Computed values

Compound & Symmetry & Method & Remark & Mixing energy relative to Ge$_3$Sn$_5$ and Ge$_3$Pb$_5$ in the Fmm2 structure [meV per atom] \\
\hline
Ge$_3$Sn$_2$Pb$_3$ & Fmm2 & DFT (r2SCAN) & doubtful: the cell and its end members may not have kept one structure & 18.64 \\